DFT results

[TM] CuMgP (P-62m): mean density of states in a window of roughly ±0.2 eV centred on EF = 0.034 states/eV per atom
[DFT-LDA] NiZrHf2 (P4/mmm): mean density of states in a window of roughly ±0.2 eV centred on EF = 0.732 states/eV per atom, mean magnitude of the group velocity on the Fermi surface = 3.604 10⁵ m/s